| compound | symmetry | case | method | remark | electron affinity (EA) [eV] |
|---|---|---|---|---|---|
| SrZrSe3 (strontium zirconium selenide) | Pnma, no. 62 | (010)-oriented surface, 7.9 Å thick film | r2SCAN | - | 3.91 |
| (100) Sr2RaF6 surface | I4/mmm, no. 139 | 4.2 Å thick film | r2SCAN | - | 0.75 |
| BiSbSeTe2 | R3m, no. 160 | free-standing 2D crystal, thickness of 2 layers | PBEsol+D3(BJ) | doubtful | 4.46 |
| TaAlN2 | P3m1 | (11-20) surface, 4.7 Å film | HSE06 | doubtful | 2.83 |
| (100) SnSrS2F surface | P4/nmm, no. 129 | 7.8 Å thick film | PBEsol | - | 4.26 |
| ErSCl | Pmmn, no. 59 | free-standing 2D crystal, 1-layer | r²SCAN+D3(BJ) | - | 6.14 |
| InGaSeTe | P3m1 | sheet, 1 layer | HISS | doubtful | 4.52 |
| (11-20) Al3InPAs3 surface | P3m1, no. 156 | 8.1 Å thick film | LDA | - | 3.88 |